The reaction Hf(NMe2)4 → C8H23HfN4* + H* (by C-H scission; Hf(NMe2)4 = tetrakis(dimethylamido)hafnium) at a full inhibitor layer of 2,2,6,6-tetramethyl-3,5-heptanedione (enol) (bound by Hthd → C11H19O2* + ½ H2; 1.3 per nm²), less one molecule per cell, on bare Cu(111) (1.48 nm² cell) was studied in optB88-vdW//r²SCAN+rVV10 (remark: not checked against measurements), where its ΔETS (vs. separated reactants) equals -0.80 eV, its activation energy from the adsorbed state equals 0.98 eV and its reaction energy from the separated reactants to the adsorbed products equals -1.18 eV.
The reaction N-H* + Ru(EtCp)2 → N-Ru(EtCp)* + EtCpH (Ru(EtCp)2 = bis(ethylcyclopentadienyl)ruthenium) at a full inhibitor layer of butylamine (bound by BuNH2 → C4H11N*; 1.7 per nm²) on amorphous Si3N4 with 4.3 NH2 and 4.3 NH per 100 Å² of surface (1.16 nm² cell) was studied in optB88-vdW//r²SCAN+rVV10 (remark: not checked against measurements; an unconfirmed saddle; its edge-sharing tetrahedra may be unusually reactive; one patch of a glass that a learned potential made; the slab has a lower form), where its ΔETS (vs. separated reactants) equals 1.08 eV, its activation energy from the adsorbed state equals 2.45 eV and its ΔETS, inhibited minus uninhibited surface, each at its best site equals -0.22 eV.
Within rev-vdW-DF2//r²SCAN+rVV10, the reaction Hf(NEtMe)4 → C12H31HfN4* + H* (by C-H scission; Hf(NEtMe)4 = tetrakis(ethylmethylamido)hafnium) at a full inhibitor layer of bis(dimethylamino)dimethylsilane (bound by SiMe2(NMe2)2 → SiC4H12N* + C2H6N*; 1.3 per nm²), less one molecule per cell, on clean W(110) (1.48 nm² cell) (remark: not checked against measurements) is found to have a ΔETS (vs. separated reactants) of -1.35 eV, an activation energy from the adsorbed state of 0.38 eV, a ΔETS, inhibited minus uninhibited surface, each at its best site of 1.47 eV and a reaction energy from the separated reactants to the adsorbed products of -2.40 eV.
The reaction O-H* + MoO2Cl2 → O-MoO2Cl* + HCl at a full inhibitor layer of butanethiol (bound by BuSH + OH* → C4H9S* + H2O; 3.3 per nm²) on amorphous HfO2 with 6.7 OH per nm² (1.19 nm² cell) was studied in HSE06-D3(BJ)//r²SCAN+rVV10 (remark: not checked against measurements; one patch of a glass that a learned potential made; the top may be a constrained point on the way into the layer), where its ΔETS (vs. separated reactants) equals -0.36 eV and its ΔETS, inhibited minus uninhibited surface, each at its best site equals 0.79 eV.
The reaction Mo(PhEt)2 → Mo(PhEt)* + PhEt* (Mo(PhEt)2 = bis(ethylbenzene)molybdenum) at a full inhibitor layer of bis(dimethylamino)dimethylsilane (bound by SiMe2(NMe2)2 → SiC4H12N* + C2H6N*; 1.1 per nm²), less one molecule per cell, on clean TiN(100) (1.78 nm² cell) was studied in rev-vdW-DF2//r²SCAN+rVV10 (remark: not checked against measurements; a structure isn't fully relaxed; from a constrained structure, not a true saddle), where its ΔETS (vs. separated reactants) equals -0.91 eV and its ΔETS, inhibited minus uninhibited surface, each at its best site equals -1.12 eV.
Within optB88-vdW//r²SCAN+rVV10, the reaction [C2F3O2]* + Mo(CO)6 → [C2F3O2]Mo(CO)5* + CO at a full inhibitor layer of CF3COOH (bound by CF3COOH + OH* → C2O2F3* + H2O; 3.4 per nm²) on a-SiO2 with a surface OH coverage of 4.1 per nm² (1.45 nm² cell) (remark: not checked against measurements; an unconfirmed saddle; one patch of a glass that a learned potential made; the slab has a lower form) is found to have a ΔETS (vs. separated reactants) of 0.63 eV and an activation energy from the adsorbed state of 1.37 eV.
Within r²SCAN+rVV10, the reaction MoO2Br2 → MoO2Br* + Br* at a full inhibitor layer of (dimethylamino)trimethylsilane (bound by SiMe3(NMe2) → SiC5H14N* + ½ H2; 2.0 per nm²) on clean Mo(110) (1.54 nm² cell) (remark: not checked against measurements; other bonds change too; the inhibitors move aside, over an unknown barrier) is found to have a ΔETS (vs. separated reactants) of -4.37 eV, an activation energy from the adsorbed state of 0.59 eV and a reaction energy from the separated reactants to the adsorbed products of -5.08 eV.
The reaction MoCl5 → MoCl4* + Cl* at a full inhibitor layer of (dimethylamino)trimethylsilane (bound by SiMe3(NMe2) + H* → SiC3H9* + C2H7N; 2.7 per nm²), less one molecule per cell, on a-WO3 with 4.1 OH/nm² (W native oxide model) (1.46 nm² cell) was studied in rev-vdW-DF2//r²SCAN+rVV10 (remark: not checked against measurements; from a constrained structure, not a true saddle; one patch of a glass that a learned potential made), where its ΔETS (vs. separated reactants) equals -0.40 eV, its activation energy from the adsorbed state equals 0.31 eV and its ΔETS, inhibited minus uninhibited surface, each at its best site equals 0.14 eV.
Within optB88-vdW//r²SCAN+rVV10, the reaction O-H* + HfCl4 → O-HfCl3* + HCl at a full inhibitor layer of acetylacetone (enol) (bound by Hacac + OH* → C5H7O2* + H2O; 3.0 per nm²), less one molecule per cell, on monoclinic ZrO2(-111), hydroxylated (4.5 bridging OH per nm²) (1.33 nm² cell) (remark: not checked against measurements; a lower path may exist; the reference layer relaxed to a lower form; the top may be a constrained point on the way into the layer) is found to have a ΔETS (vs. separated reactants) of -1.33 eV and a ΔETS, inhibited minus uninhibited surface, each at its best site of 0.78 eV.
The reaction HfCp(NMe2)3 → C11H22HfN3* + H* (by C-H scission; HfCp(NMe2)3 = (cyclopentadienyl)tris(dimethylamido)hafnium) at a full inhibitor layer of bis(dimethylamino)dimethylsilane (bound by SiMe2(NMe2)2 → SiC6H17N2* + ½ H2; 1.9 per nm²), less one molecule per cell, on clean Ru(0001) (1.57 nm² cell) was studied in r²SCAN+rVV10 (remark: not checked against measurements), where its ΔETS (vs. separated reactants) equals -1.23 eV, its activation energy from the adsorbed state equals 0.56 eV, its ΔETS, inhibited minus uninhibited surface, each at its best site equals 1.82 eV and its reaction energy from the separated reactants to the adsorbed products equals -2.14 eV.
Within r²SCAN+rVV10, the reaction Si-O + HF → Si-F + H-O of one molecule with one Si-O bond in amorphous organosilicate dielectric (SiCOH) averaging 0.33 methyl groups per silicon atom (simulated as Si30C10O55H30) (at one 1.63 Å bond picked for a low transition state, with the attacked Si bonded to 4 O, and the leaving O to 2 Si at an angle of 127° to the bond) (remark: barely checked against measurements; the glass is a bond-switching model; probably about 0.2 eV too low, to judge by coupled cluster on molecules) is found to have a reaction barrier measured from the free molecule and the empty glass of 0.58 eV and an activation barrier ΔE‡ referenced to the molecule's most stable precursor state at the bond of 1.13 eV.
Within optB88-vdW//r²SCAN+rVV10, the reaction Ru(tmm)(CO)3 → Ru(tmm)(CO)2* + CO (Ru(tmm)(CO)3 = tricarbonyl(trimethylenemethane)ruthenium) at a full inhibitor layer of 3-hexyne (bound by hexyne + H* → C6H11*; 2.8 per nm²) on Cu2O(100) with 5.6 bridging OH per 100 Å² (model for the native oxide on copper) (1.43 nm² cell) (remark: not checked against measurements; a higher saddle may lie on the way; an unconfirmed saddle) is found to have a ΔETS (vs. separated reactants) of 1.99 eV, an activation energy from the adsorbed state of 2.65 eV and a ΔETS, inhibited minus uninhibited surface, each at its best site of 1.32 eV.
Within optB88-vdW//r²SCAN+rVV10, the reaction O-H* + MoCl5 → O-MoCl4* + HCl at a full inhibitor layer of hexafluoroacetylacetone (enol) (bound by Hhfac + OH* → C5HO2F6* + H2O; 2.7 per nm²), less one molecule per cell, on a-Al2O3 with a surface OH coverage of 7.2 per nm² (1.11 nm² cell) (remark: not checked against measurements; one patch of a glass that a learned potential made; the slab has a lower form) is found to have a ΔETS (vs. separated reactants) of -0.32 eV, an activation energy from the adsorbed state of 0.65 eV, a ΔETS, inhibited minus uninhibited surface, each at its best site of 0.91 eV, a reaction energy from the separated reactants to the adsorbed products of -0.37 eV and an overall energy change of reaction from isolated reactants to isolated products of -0.60 eV.
Within rev-vdW-DF2 on r²SCAN+rVV10 geometries, the reaction Ti-O + H2 → Ti-H + H-O of one molecule with one Ti-O bond in vitreous TiO2 (at one 2.22 Å bond picked as typical, with the attacked Ti bonded to 6 O, and the leaving O to 4 Ti at angles of 101°, 109° and 141° to the bond) (remark: barely checked against measurements; a learned potential made the glass; other bonds change too; probably about 0.2 eV too low, to judge by coupled cluster on molecules; the search is unsure in glasses with a metal; reducing the cations instead may be far more favourable; includes a lasting rearrangement of the glass) is found to have a reaction barrier measured from the free molecule and the empty glass of 2.03 eV.
The reaction Si-O + H2 → Si-H + H-O of one molecule with one Si-O bond in Si32C16O48H32 model of organosilicate glass (SiCOH) in which one bridge in four is CH2 (at one 1.62 Å bond picked as typical, with the attacked Si bonded to 3 O and 1 C, and the leaving O to 2 Si at an angle of 138° to the bond) was studied in PBE0-D3(BJ) on r²SCAN+rVV10 geometries (remark: barely checked against measurements; the glass is a bond-switching model; probably about 0.2 eV too low, to judge by coupled cluster on molecules), where its reaction barrier measured from the free molecule and the empty glass equals 2.83 eV and its activation barrier ΔE‡ referenced to the molecule's most stable precursor state at the bond equals 2.87 eV.
The reaction Si-N + H2 → Si-H + H-N of one molecule with one Si-N bond in vitreous Si2N2O (at one 1.77 Å bond picked for a low transition state, with the attacked Si bonded to 4 N, and the leaving N to 3 Si at angles of 120° and 132° to the bond) was studied in r²SCAN on r²SCAN+rVV10 geometries (remark: barely checked against measurements; a learned potential made the glass; other bonds change too; probably about 0.2 eV too low, to judge by coupled cluster on molecules; the highest of 2 saddles), where its reaction barrier measured from the free molecule and the empty glass equals 1.34 eV and its activation barrier ΔE‡ referenced to the molecule's most stable precursor state at the bond equals 0.68 eV.